First-principles data

With DFT-PBEsol, we obtain for rhombohedral In3O6Sc (space group R3) (remark: doubtful) a hole mass (harmonic mean over directions) of 1.938 m_e.
Calculations on cubic LiRhSc2 (space group Fm-3m) with WC yield a theoretical band gap of 0.00 eV.
With DFT-HSE06, we obtain for cubic vacancy-ordered double perovskite I6Rb2Sn a theoretical smallest direct gap of 0.915 eV.
Calculations on TaHf2NbSi4 (space group Pmmm) with DFT-PBEsol yield a lattice constant a of 3.673 Å, a lattice constant b of 4.656 Å, a lattice constant c of 7.574 Å, a density of 9.526 g/cm³ and a mean distance to the nearest neighbour of 2.620 Å.
Calculations on rhombohedral Bi2Pt2SrZr (space group R3m) with DFT-PBEsol yield a theoretical band gap of 0.00 eV.
Calculations on tetragonal Ga3Os (space group P42/mnm) with vdW-DF-cx yield a volume of 18.1 Å³ per atom.
With Stillinger-Weber (force field), we obtain for Hg5S3Te2 (space group I-4m2) an elastic constant C44 of 22.66 GPa, a Poisson's ratio (Hill average) of 0.357, a longitudinal speed of sound in a polycrystal of 3.089 km/s, a transverse speed of sound in a polycrystal of 1.455 km/s and an elastic Debye temperature of 160.1 K.
With DFT-PBE, we obtain for hexagonal S4VW (space group P-6m2) ((0001) in-plane biaxial strain of -3%) a net magnetic moment of 0.10 μB per atom.